At the r2SCAN level, Ba2CaPd2 (space group Immm) shows a heat of formation of -0.48 eV atom⁻¹.
At the r2SCAN level, monoclinic Fe2Ni3Ir2 (space group C2/m, monoclinic) shows a mean Bader charge on iron atoms of 0.63 e, a mean Bader charge on nickel atoms of -0.01 e and a mean Bader charge on iridium atoms of -0.61 e.
According to r2SCAN+rVV10, Lu2CdSe4 (space group Fd-3m) has an energy above the convex hull of 0.0 meV per atom, an E_coh per atom of 4.75 eV atom⁻¹ and a crystallographic density D_x of 6.80 g/cm^3. Measurements on it find a density of 6.7 g/cm³ (spinel).
At the r2SCAN+U level, YbMnO4 (space group I41/amd) shows an on-site magnetic moment m_Yb of -0.91 μB and an on-site magnetic moment m_Mn of 1.52 μB.